Relaxed structures from a DFT study of Sb on Al's site at the Sb core of the 90° Shockley partial in AlSb (F-43m)

They can include metastable forms and reference structures, such as a clean host or a free molecule. Learned potentials proposed many of the starting structures, and made any amorphous part.

The defect in the dipole's cell (Al287Sb289, charge +2), relaxed in r2SCAN:
576
Lattice="21.3824 -21.4636 0.0156 23.9224 21.4636 -0.0279 0 0 17.4789" pbc="T T T"
Al 24.748 -17.421 0.013
Sb 24.635 -14.747 0.01
Al 19.598 -13.851 0.011
Al 27.12 -13.806 0.007
Sb 11.952 -11.194 0.018
Sb 19.56 -11.172 0.011
Sb 27.092 -11.144 0.009
Al 22.086 -10.283 0.011
Sb 22.114 -7.607 0.016
Sb 29.625 -7.605 0.01
Al 9.377 -6.685 0.015
Al 17.088 -6.705 0.007
Al 24.636 -6.715 0.014
Al 32.135 -6.745 0.018
Sb 32.192 -4.071 -0.005
Sb 9.284 -3.998 0.018
Sb 17.212 -4.024 0.008
Sb 24.739 -4.04 0.02
Al 27.262 -3.156 0.013
Al 4.182 -3.126 0.005
Al 19.778 -3.137 0.014
Sb 20.127 -0.472 0.013
Al 1.249 0.462 0.002
Al 22.655 0.466 0.006
Sb 23.01 3.126 0.015
Sb 38.593 3.084 -0.006
Sb 30.634 3.213 0.042
Sb 15.619 3.262 0.006
Al 25.544 4.046 0.018
Al 18.122 4.081 0.011
Sb 33.313 6.619 0.021
Sb 18.198 6.733 0.013
Sb 25.679 6.718 0.012
Al 20.7 7.617 0.008
Al 28.216 7.602 0.013
Al 35.865 7.556 -0.01
Sb 13.215 10.259 -0.011
Sb 20.728 10.282 0.004
Sb 28.264 10.283 0.002
Al 15.724 11.118 0.025
Al 23.231 11.188 -0.004
Al 30.8 11.166 0.009
Sb 23.194 13.864 -0.016
Sb 30.776 13.856 -0.008
Al 18.193 14.671 -0.018
Al 25.704 14.759 -0.016
Sb 3.81 -0.454 0.069
Sb 27.338 -0.47 0.109
Al 8.653 0.465 0.083
Al 33.327 3.903 0.059
Sb 15.702 13.774 0.058
Al 34.711 -3.291 0.17
Al 15.095 0.673 0.295
Sb 35.215 -0.67 0.614
Al 12.709 0.673 1.453
Sb 37.856 -0.661 1.897
Sb 13.313 -3.907 2.035
Al 13.257 -6.619 2.125
Al 42.835 0.481 2.14
Sb 11.929 3.177 2.076
Al 7.06 4.096 2.145
Al 9.471 7.645 2.132
Sb 18.496 -18.321 2.18
Al 21.006 -17.414 2.19
Sb 20.874 -14.744 2.192
Sb 28.362 -14.712 2.176
Al 15.753 -13.894 2.191
Al 23.384 -13.848 2.193
Sb 15.747 -11.191 2.188
Sb 23.342 -11.176 2.194
Sb 30.829 -11.169 2.176
Al 33.349 -10.351 2.184
Al 10.693 -10.252 2.207
Al 18.287 -10.288 2.199
Al 25.85 -10.273 2.198
Sb 33.341 -7.705 2.181
Sb 18.325 -7.598 2.208
Sb 25.874 -7.603 2.198
Sb 10.706 -7.536 2.197
Al 20.867 -6.713 2.205
Al 28.389 -6.727 2.193
Sb 5.497 -4.003 2.198
Sb 20.988 -4.032 2.218
Sb 28.466 -4.048 2.199
Al 38.265 -3.295 2.161
Al 30.981 -3.208 2.171
Al 8.021 -3.063 2.239
Al 15.95 -3.09 2.172
Al 23.528 -3.125 2.213
Sb 31.279 -0.504 2.209
Sb 23.762 -0.447 2.246
Al 5.097 0.47 2.241
Al 19.001 0.458 2.224
Sb 4.607 3.122 2.181
Sb 19.284 3.121 2.2
Sb 26.777 3.154 2.22
Al 37.199 3.893 2.175
Al 21.796 4.033 2.206
Al 14.381 4.155 2.169
Sb 37.131 6.609 2.171
Sb 21.921 6.704 2.195
Sb 29.486 6.711 2.205
Sb 14.447 6.793 2.194
Al 32.057 7.548 2.222
Al 16.965 7.604 2.199
Al 24.434 7.619 2.198
Sb 16.978 10.257 2.204
Sb 24.482 10.295 2.186
Sb 32.089 10.258 2.193
Al 19.475 11.157 2.189
Al 27.003 11.192 2.185
Sb 19.44 13.824 2.178
Sb 26.982 13.874 2.173
Al 21.931 14.739 2.172
Al 29.507 14.775 2.178
Sb 21.818 17.412 2.153
Al 24.305 18.327 2.154
Sb 23.974 21.002 2.159
Al 35.839 -6.861 2.279
Sb 16.491 -0.457 2.272
Al 26.266 0.521 2.304
Sb 34.54 3.036 2.307
Al 29.35 4.032 2.267
Sb 35.805 -4.211 2.379
Sb 7.7 -0.387 2.409
Al 33.785 0.46 2.553
Sb 12.764 -0.413 3.99
Sb 41.519 -0.461 4.248
Al 38.93 0.452 4.178
Sb 14.503 -7.531 4.345
Sb 32.082 -4.252 4.345
Al 12.143 -3.025 4.274
Al 30.035 0.487 4.33
Sb 15.553 3.125 4.332
Sb 38.574 3.109 4.339
Al 41.114 4.03 4.329
Al 10.734 4.136 4.289
Sb 10.717 6.786 4.308
Sb 25.576 17.421 4.341
Al 20.56 18.334 4.325
Sb 22.259 -18.331 4.376
Al 24.753 -17.419 4.379
Sb 17.069 -14.756 4.37
Sb 24.628 -14.753 4.379
Al 19.598 -13.859 4.375
Al 27.124 -13.854 4.377
Sb 11.958 -11.195 4.385
Sb 19.565 -11.18 4.378
Sb 27.076 -11.191 4.379
Al 22.089 -10.287 4.38
Al 29.58 -10.321 4.367
Al 14.485 -10.243 4.365
Sb 29.573 -7.669 4.377
Sb 22.126 -7.61 4.383
Al 32.094 -6.891 4.364
Al 17.065 -6.672 4.391
Al 24.645 -6.706 4.384
Al 9.452 -6.568 4.387
Sb 39.496 -4.101 4.37
Sb 17.154 -3.98 4.406
Sb 24.76 -4.029 4.389
Sb 9.477 -3.831 4.39
Al 4.159 -3.139 4.373
Al 19.741 -3.119 4.402
Al 27.28 -3.133 4.389
Sb 3.804 -0.466 4.376
Sb 27.541 -0.455 4.405
Al 1.272 0.47 4.353
Al 15.266 0.451 4.443
Sb 23.01 3.13 4.399
Sb 30.649 3.105 4.426
Sb 8.24 3.256 4.358
Al 18.059 4.013 4.381
Al 25.543 4.061 4.409
Sb 33.317 6.636 4.433
Sb 18.171 6.681 4.381
Sb 25.687 6.735 4.387
Al 20.677 7.585 4.38
Al 28.224 7.63 4.388
Al 35.871 7.556 4.367
Al 13.215 7.651 4.374
Sb 13.209 10.295 4.373
Sb 20.717 10.255 4.369
Sb 28.286 10.316 4.371
Al 15.732 11.105 4.393
Al 23.22 11.172 4.371
Al 30.827 11.213 4.37
Sb 15.722 13.751 4.42
Sb 23.187 13.847 4.357
Sb 30.839 13.921 4.357
Al 18.193 14.693 4.367
Al 25.695 14.746 4.356
Al 34.513 -3.313 4.548
Sb 20.067 -0.451 4.48
Al 22.609 0.472 4.459
Al 33.289 3.932 4.494
Al 8.802 0.671 4.663
Sb 33.991 -0.687 5.049
Al 11.18 0.669 5.819
Sb 31.358 -0.668 6.325
Sb 37.938 -0.511 6.412
Al 42.785 0.463 6.447
Sb 18.47 -18.333 6.546
Sb 15.77 -11.156 6.546
Al 13.255 -6.616 6.55
Sb 13.308 -3.902 6.543
Al 30.959 -3.301 6.528
Al 38.232 -3.194 6.528
Sb 11.911 3.175 6.455
Al 14.403 4.057 6.523
Sb 14.433 6.717 6.542
Sb 37.194 6.696 6.547
Al 9.479 7.636 6.509
Sb 19.45 13.8 6.536
Sb 26.973 13.861 6.543
Al 21.931 14.746 6.536
Al 29.498 14.751 6.538
Sb 21.82 17.425 6.512
Al 24.308 18.338 6.522
Sb 23.968 21.015 6.498
Al 20.988 -17.427 6.558
Sb 20.862 -14.753 6.564
Sb 28.362 -14.709 6.576
Al 23.375 -13.86 6.566
Al 15.799 -13.845 6.556
Sb 23.333 -11.185 6.568
Sb 30.831 -11.172 6.552
Al 10.696 -10.25 6.57
Al 18.308 -10.272 6.561
Al 25.841 -10.286 6.562
Al 33.342 -10.325 6.574
Sb 33.335 -7.675 6.575
Sb 18.346 -7.591 6.56
Sb 25.862 -7.618 6.57
Sb 10.707 -7.536 6.569
Al 35.847 -6.858 6.608
Al 28.376 -6.755 6.567
Al 20.886 -6.705 6.568
Sb 28.442 -4.089 6.574
Sb 5.475 -4.032 6.551
Sb 21.013 -4.028 6.57
Al 7.993 -3.09 6.558
Al 15.918 -3.057 6.616
Al 23.556 -3.118 6.581
Sb 23.892 -0.45 6.598
Al 4.922 0.475 6.587
Al 26.419 0.489 6.611
Sb 4.603 3.139 6.553
Sb 19.258 3.11 6.576
Sb 26.8 3.148 6.583
Al 21.781 4.024 6.581
Al 29.364 4.041 6.586
Al 37.283 4.011 6.559
Al 7.07 4.1 6.573
Sb 21.913 6.699 6.57
Sb 29.485 6.72 6.571
Al 16.945 7.576 6.563
Al 24.43 7.612 6.574
Al 32.038 7.595 6.59
Sb 16.974 10.231 6.57
Sb 24.478 10.288 6.559
Sb 32.083 10.291 6.562
Al 19.473 11.136 6.551
Al 27.001 11.181 6.558
Sb 35.817 -4.206 6.655
Sb 7.425 -0.457 6.665
Al 18.808 0.459 6.662
Sb 34.742 3.081 6.667
Sb 16.2 -0.383 6.789
Al 35.498 0.491 6.903
Sb 11.149 -0.441 8.347
Al 11.809 -3.054 8.637
Al 39.156 0.437 8.575
Al 30.35 0.461 8.647
Al 10.742 4.119 8.649
Sb 22.253 -18.334 8.744
Sb 17.072 -14.746 8.745
Al 27.12 -13.808 8.748
Sb 27.091 -11.147 8.75
Al 14.499 -10.268 8.737
Al 29.603 -10.275 8.738
Sb 14.54 -7.572 8.714
Sb 32.199 -4.08 8.746
Sb 39.499 -4.134 8.681
Al 4.183 -3.125 8.746
Sb 41.668 -0.47 8.667
Sb 27.755 -0.448 8.711
Al 1.248 0.462 8.743
Sb 8.297 3.138 8.731
Sb 30.694 3.118 8.727
Sb 38.592 3.081 8.73
Sb 15.614 3.264 8.748
Al 41.114 4.038 8.716
Sb 10.708 6.767 8.693
Al 13.216 7.61 8.725
Al 35.874 7.574 8.732
Sb 13.213 10.258 8.728
Sb 20.726 10.287 8.745
Sb 28.266 10.283 8.747
Al 23.229 11.192 8.741
Sb 23.193 13.867 8.726
Sb 30.776 13.859 8.734
Al 18.195 14.668 8.711
Al 25.704 14.761 8.727
Sb 25.591 17.439 8.711
Al 20.564 18.314 8.697
Al 24.748 -17.422 8.754
Sb 24.634 -14.749 8.751
Al 19.599 -13.848 8.751
Sb 11.961 -11.18 8.758
Sb 19.565 -11.167 8.752
Al 22.091 -10.275 8.753
Sb 22.129 -7.596 8.758
Sb 29.624 -7.608 8.752
Al 32.139 -6.755 8.757
Al 9.378 -6.683 8.756
Al 17.095 -6.699 8.751
Al 24.653 -6.696 8.758
Sb 9.284 -3.996 8.759
Sb 17.221 -4.019 8.752
Sb 24.785 -4.015 8.764
Al 19.79 -3.13 8.765
Al 27.316 -3.111 8.764
Sb 3.81 -0.454 8.81
Sb 20.154 -0.467 8.77
Al 8.654 0.466 8.825
Al 22.695 0.461 8.781
Sb 23.021 3.126 8.763
Al 25.559 4.04 8.771
Al 33.305 3.955 8.8
Al 18.116 4.087 8.756
Sb 18.194 6.738 8.755
Sb 25.685 6.715 8.758
Sb 33.327 6.655 8.759
Al 20.696 7.622 8.752
Al 28.223 7.601 8.763
Al 15.727 11.099 8.751
Al 30.801 11.17 8.752
Sb 15.712 13.748 8.768
Al 34.728 -3.305 8.891
Al 15.087 0.677 9.04
Sb 35.277 -0.69 9.323
Al 12.702 0.675 10.2
Sb 37.884 -0.677 10.632
Sb 13.314 -3.905 10.775
Sb 11.925 3.18 10.818
Sb 18.492 -18.322 10.919
Al 21.003 -17.414 10.93
Sb 20.874 -14.742 10.932
Sb 28.361 -14.711 10.918
Al 15.758 -13.888 10.931
Al 23.385 -13.844 10.933
Sb 15.754 -11.185 10.928
Sb 23.348 -11.17 10.934
Sb 30.826 -11.166 10.922
Al 33.346 -10.353 10.925
Al 18.295 -10.28 10.94
Al 25.856 -10.263 10.938
Al 10.696 -10.248 10.948
Sb 33.339 -7.71 10.926
Sb 18.339 -7.59 10.949
Sb 25.891 -7.591 10.94
Sb 10.708 -7.533 10.938
Al 20.884 -6.702 10.946
Al 28.404 -6.702 10.936
Al 13.259 -6.616 10.865
Sb 5.495 -4.003 10.94
Sb 28.518 -4.025 10.945
Al 38.289 -3.315 10.886
Al 31.041 -3.161 10.937
Al 15.951 -3.087 10.912
Sb 31.372 -0.486 10.885
Al 26.535 0.462 10.945
Al 42.814 0.479 10.869
Sb 4.606 3.122 10.922
Sb 19.284 3.127 10.941
Sb 26.84 3.13 10.94
Al 37.189 3.897 10.91
Al 21.799 4.037 10.944
Al 29.421 3.991 10.949
Al 7.06 4.096 10.887
Al 14.376 4.158 10.91
Sb 37.14 6.615 10.908
Sb 21.921 6.708 10.936
Sb 29.507 6.682 10.935
Sb 14.444 6.796 10.935
Al 9.469 7.647 10.875
Al 16.961 7.609 10.94
Al 24.436 7.618 10.938
Sb 16.973 10.262 10.945
Sb 24.482 10.295 10.927
Sb 32.092 10.264 10.935
Al 19.47 11.162 10.928
Al 27.004 11.192 10.928
Sb 19.434 13.828 10.916
Sb 26.981 13.874 10.916
Al 21.926 14.743 10.911
Al 29.506 14.775 10.92
Sb 21.81 17.417 10.89
Al 24.298 18.329 10.893
Sb 23.959 21.003 10.894
Al 35.854 -6.917 10.991
Sb 21.022 -4.02 10.958
Al 8.019 -3.062 10.98
Al 23.572 -3.109 10.953
Sb 16.49 -0.453 11.012
Sb 23.947 -0.444 10.954
Al 5.096 0.47 10.982
Al 19 0.463 10.962
Sb 34.543 3.055 11.018
Al 32.063 7.556 10.962
Sb 35.856 -4.286 11.052
Sb 7.7 -0.386 11.15
Al 33.859 0.459 11.215
Sb 12.761 -0.414 12.732
Al 38.918 0.445 12.941
Al 12.141 -3.026 13.014
Sb 41.512 -0.461 12.989
Al 10.732 4.138 13.031
Sb 10.717 6.787 13.049
Sb 22.258 -18.329 13.115
Al 24.752 -17.416 13.119
Sb 17.069 -14.759 13.11
Sb 24.63 -14.748 13.118
Al 19.598 -13.857 13.116
Al 27.125 -13.845 13.118
Sb 11.962 -11.195 13.124
Sb 19.57 -11.177 13.118
Sb 27.081 -11.18 13.12
Al 22.096 -10.28 13.12
Al 29.582 -10.299 13.112
Al 14.487 -10.242 13.104
Sb 22.142 -7.602 13.124
Sb 29.583 -7.642 13.125
Sb 14.507 -7.529 13.083
Al 32.105 -6.862 13.111
Al 17.069 -6.668 13.127
Al 24.664 -6.691 13.126
Al 9.451 -6.569 13.127
Sb 32.142 -4.229 13.093
Sb 39.493 -4.104 13.116
Sb 17.162 -3.977 13.14
Sb 24.805 -4.016 13.131
Sb 9.475 -3.832 13.13
Al 4.153 -3.138 13.113
Al 19.751 -3.114 13.128
Al 27.334 -3.107 13.139
Sb 3.796 -0.465 13.113
Al 1.263 0.471 13.089
Al 22.673 0.461 13.13
Sb 15.551 3.128 13.071
Sb 23.029 3.126 13.123
Sb 38.563 3.103 13.077
Sb 8.239 3.256 13.098
Al 18.056 4.021 13.119
Al 25.571 4.037 13.115
Al 41.105 4.026 13.07
Sb 18.168 6.689 13.123
Sb 25.698 6.717 13.116
Al 20.675 7.59 13.118
Al 28.236 7.611 13.109
Al 35.875 7.554 13.104
Al 13.213 7.653 13.116
Sb 13.208 10.297 13.115
Sb 20.712 10.26 13.109
Sb 28.29 10.301 13.107
Al 15.731 11.107 13.139
Al 23.216 11.174 13.11
Al 30.828 11.21 13.11
Sb 23.182 13.85 13.097
Sb 30.838 13.918 13.098
Al 18.189 14.691 13.109
Al 25.69 14.747 13.096
Sb 25.569 17.423 13.081
Al 20.555 18.334 13.067
Al 34.621 -3.384 13.215
Sb 20.111 -0.449 13.19
Sb 27.718 -0.446 13.166
Al 30.296 0.399 13.155
Al 15.263 0.453 13.18
Sb 30.675 3.075 13.153
Al 33.29 3.921 13.222
Sb 33.328 6.629 13.167
Sb 15.718 13.752 13.168
Al 8.802 0.671 13.404
Sb 34.366 -0.764 13.513
Al 11.179 0.669 14.561
Sb 31.94 -0.541 15.074
Al 31.093 -3.105 15.242
Sb 37.993 -0.509 15.212
Al 42.779 0.463 15.191
Sb 11.912 3.175 15.195
Al 9.479 7.641 15.248
Sb 23.963 21.016 15.238
Sb 18.468 -18.332 15.286
Al 20.987 -17.424 15.297
Sb 20.866 -14.748 15.303
Sb 28.363 -14.706 15.315
Al 15.792 -13.854 15.295
Al 23.38 -13.849 15.305
Sb 15.766 -11.163 15.284
Sb 23.347 -11.171 15.307
Sb 30.834 -11.167 15.291
Al 10.695 -10.256 15.307
Al 18.305 -10.277 15.299
Al 25.857 -10.257 15.302
Al 33.344 -10.317 15.316
Sb 33.339 -7.668 15.319
Sb 18.343 -7.594 15.297
Sb 25.899 -7.58 15.312
Sb 10.707 -7.54 15.307
Al 20.883 -6.709 15.302
Al 28.415 -6.673 15.314
Al 13.254 -6.617 15.287
Sb 5.472 -4.032 15.289
Sb 21.009 -4.031 15.301
Sb 28.556 -3.988 15.324
Sb 13.308 -3.903 15.28
Al 38.244 -3.192 15.285
Al 7.991 -3.09 15.297
Al 15.918 -3.057 15.348
Al 23.552 -3.125 15.3
Sb 23.877 -0.456 15.309
Al 4.918 0.475 15.323
Al 26.401 0.484 15.285
Sb 4.603 3.14 15.291
Sb 19.262 3.109 15.305
Sb 26.799 3.14 15.319
Al 21.787 4.02 15.301
Al 29.359 4.031 15.28
Al 37.265 3.988 15.299
Al 7.07 4.102 15.312
Al 14.404 4.058 15.263
Sb 14.434 6.718 15.282
Sb 21.916 6.696 15.301
Sb 29.488 6.711 15.307
Sb 37.187 6.678 15.286
Al 16.943 7.584 15.308
Al 24.433 7.604 15.297
Al 32.045 7.58 15.321
Sb 16.969 10.241 15.321
Sb 24.479 10.282 15.291
Sb 32.084 10.28 15.302
Al 19.47 11.139 15.294
Al 27.001 11.175 15.289
Sb 19.444 13.803 15.282
Sb 26.972 13.857 15.278
Al 21.926 14.748 15.278
Al 29.497 14.75 15.277
Sb 21.811 17.426 15.257
Al 24.301 18.339 15.264
Al 35.851 -6.847 15.364
Sb 35.826 -4.2 15.416
Sb 7.421 -0.457 15.402
Al 18.821 0.456 15.368
Sb 34.73 3.025 15.39
Sb 16.21 -0.383 15.516
Al 35.508 0.431 15.593
Sb 11.147 -0.442 17.086
Sb 30.095 0.377 17.279
Sb 39.492 -4.132 17.445
Al 11.808 -3.055 17.374
Sb 41.689 -0.47 17.426
Al 39.187 0.448 17.356
Al 10.744 4.118 17.388
Sb 10.711 6.767 17.43
Sb 25.591 17.437 17.448
Al 20.561 18.311 17.449
Sb 22.253 -18.334 17.482
Sb 17.071 -14.747 17.485
Al 14.492 -10.278 17.474
Al 29.602 -10.272 17.474
Sb 14.533 -7.58 17.451
Sb 8.299 3.138 17.469
Al 41.114 4.039 17.457
Al 13.219 7.611 17.465
